ωB97M-V//ωB97X-D3(BJ) gives the gas-phase dissociative electron attachment e⁻ + GaMe(Me-amd) → GaMe + Me-amd⁻ (Me-amd: N,N'-dimethylacetamidinato) (remark: not checked against measurements) a thermochemical threshold at 0 K of 0.50 eV.
B2GP-PLYP-D3(BJ)//ωB97X-D3(BJ) gives the gas-phase ion-pair formation e⁻ + TiOI2 → TiI2⁺ + O⁻ + e⁻ (remark: not checked against measurements) a thermochemical threshold at 0 K of 13.22 eV.
ωB97M-V//ωB97X-D3(BJ) predicts that the electron-induced cleavage of a free GaF<sub>3</sub>(CO) molecule into neutral GaF<sub>3</sub>, the CO⁺ fragment ion and 2 outgoing electrons (remark: not checked against measurements) has a thermochemical threshold at 0 K of 14.69 eV.
PBE0-D3(BJ)//ωB97X-D3(BJ) gives the gas-phase dissociative electron attachment e⁻ + BCl2(OPh) → BCl2 + OPh⁻ (remark: not checked against measurements) a thermochemical threshold at 0 K of 2.58 eV.
CCSD(T)//ωB97X-D3(BJ) predicts that the gas-phase dissociative electron attachment e⁻ + GeH3(SMe) → GeH2(SMe) + H⁻ (remark: not checked against measurements) has a thermochemical threshold at 0 K of 2.74 eV.
PBE0-D3(BJ)//ωB97X-D3(BJ) gives the gas-phase dissociative electron attachment e⁻ + InMe3(PH3) → InMe2(PH3) + CH3⁻ (remark: not checked against measurements) a thermochemical threshold at 0 K of 2.73 eV.
r²SCAN-D4//ωB97X-D3(BJ) predicts that the gas-phase dissociative ionization e⁻ + 1-C4F8 → CF3CF2CFCF⁺ (rearranged) + F + 2 e⁻ (parent molecule: octafluoro-1-butene) has a thermochemical threshold at 0 K of 12.67 eV.
r²SCAN-D4//ωB97X-D3(BJ) gives the gas-phase dissociative electron attachment e⁻ + In(allyl) → In⁻ + allyl (remark: not checked against measurements; a structure keeps a stray imaginary mode; an atom's spin-orbit lowering may be too small) a thermochemical threshold at 0 K of 1.36 eV.
PBE0-D3(BJ)//ωB97X-D3(BJ) predicts that the gas-phase dissociative ionization e⁻ + AsHMe2 → AsMe2⁺ + H + 2 e⁻ (remark: not checked against measurements) has a thermochemical threshold at 0 K of 10.81 eV.
PBE0-D3(BJ)//ωB97X-D3(BJ) gives the gas-phase dissociative ionization e⁻ + CHF2O → HCOF + F⁺ + 2 e⁻ (parent molecule: difluoromethoxy radical) (remark: not checked against measurements) a thermochemical threshold at 0 K of 18.68 eV.
ωB97M-V//ωB97X-D3(BJ) gives dissociative electron attachment to gas-phase MoCl<sub>2</sub>Br<sub>2</sub> yielding Cl⁻ and MoClBr<sub>2</sub> (remark: not checked against measurements) a thermochemical threshold at 0 K of -0.26 eV.
r²SCAN-D4//ωB97X-D3(BJ) predicts that the gas-phase dissociative ionization e⁻ + SiH3(iPr) → SiH3⁺ + iPr + 2 e⁻ (remark: not checked against measurements) has a thermochemical threshold at 0 K of 11.39 eV.
CCSD(T)//ωB97X-D3(BJ) predicts that electron-attachment-induced dissociation of gaseous CoS into Co⁻ and a neutral sulfur atom (remark: not checked against measurements) has a thermochemical threshold at 0 K of 2.76 eV.
ωB97M-V//ωB97X-D3(BJ) predicts that the gas-phase dissociative electron attachment e⁻ + EtSH → CH2CH2SH + H⁻ (parent molecule: ethanethiol) (remark: not checked against measurements) has a thermochemical threshold at 0 K of 3.50 eV.
CCSD(T)//ωB97X-D3(BJ) gives the gas-phase ion-pair formation e⁻ + TaCl(OMe) → Ta(OMe)⁺ + Cl⁻ + e⁻ (remark: not checked against measurements; a ground state's spin is unsure) a thermochemical threshold at 0 K of 8.42 eV.
ωB97M-V//ωB97X-D3(BJ) predicts that electron-impact ion-pair formation of Y⁺ and H⁻ from gas-phase YH (remark: not checked against measurements; a ground state's spin is unsure; spin-contaminated) has a thermochemical threshold at 0 K of 8.20 eV.